Simulation summary

1. Zn7BeFe4(PO4)8 (P1): r2SCAN+U bulk elastic modulus 118 GPa
2. Zn9Rh2Pr (I41/amd): r2SCAN+rVV10 bulk elastic modulus 115 GPa
3. η6-Sn4Cu5: r2SCAN+rVV10 bulk elastic modulus 100 GPa
4. C4H6O2N4 (Cmcm): r2SCAN+rVV10 bulk elastic modulus 21 GPa
5. RuV3Zr2 (P63/mmc): r2SCAN bulk elastic modulus 162 GPa
6. Nb3AsTe3 (P63/m): PBEsol bulk elastic modulus 76 GPa
7. RuCr8 (I4/mmm): PBEsol bulk elastic modulus 250 GPa
8. Zn2PtMn (Pmmn): r2SCAN bulk elastic modulus 140 GPa
9. NbCuO3 (C2): r2SCAN bulk elastic modulus 101 GPa
10. IrMoTi3 (Cmcm): r2SCAN bulk elastic modulus 179 GPa
11. NiCo7Si16 (Fm-3m): PBEsol bulk elastic modulus 194 GPa
12. Pd2Y5Te2 (Cmcm): r2SCAN bulk elastic modulus 57 GPa
13. Sc7Rh2Te2 (Imm2): PBEsol bulk elastic modulus 85 GPa
14. Hf3C2 (Fddd): r2SCAN+rVV10 bulk elastic modulus 184 GPa
15. In3Hg2Cu3Te8 (P-4): r2SCAN+rVV10 bulk elastic modulus 50 GPa
16. Ag16Cu8IrO32P7 (P1): r2SCAN bulk elastic modulus 71 GPa
17. NbErN2 (P63/mmc): r2SCAN bulk elastic modulus 257 GPa
18. Ta3Ru5B2 (P4/mbm): r2SCAN bulk elastic modulus 305 GPa
19. Mo6InRbSe6 (P-6): r2SCAN bulk elastic modulus 36 GPa
20. epsilon-Cu15Si4: r2SCAN bulk elastic modulus 164 GPa
21. AgPt7 (Fm-3m): r2SCAN bulk elastic modulus 250 GPa
22. CdCa2SrO4 (Cmmm): r2SCAN+rVV10 bulk elastic modulus 120 GPa
23. Pd3Ag5 (Cmmm): r2SCAN bulk elastic modulus 130 GPa
24. sulvanite VCu3S4 (P-43m): r2SCAN bulk elastic modulus 47 GPa
25. Sn8Ge15RuO48 (P1): r2SCAN bulk elastic modulus 78 GPa
26. Cu2CdSiSe2S2 (C2): r2SCAN+rVV10 bulk elastic modulus 78 GPa
27. Y20Si11Bi (Amm2): r2SCAN bulk elastic modulus 74 GPa
28. Pd3Te2 (Cmcm): r2SCAN bulk elastic modulus 115 GPa
29. Ba3Te2Cl (I4/mmm): r2SCAN+rVV10 bulk elastic modulus 31 GPa
30. Y4Mo4O11 (Pbam): r2SCAN+rVV10 bulk elastic modulus 188 GPa
31. Sc2Te3 (Fddd): r2SCAN+rVV10 bulk elastic modulus 42 GPa
32. Mo3Li2S4 (P1): r2SCAN+rVV10 bulk elastic modulus 78 GPa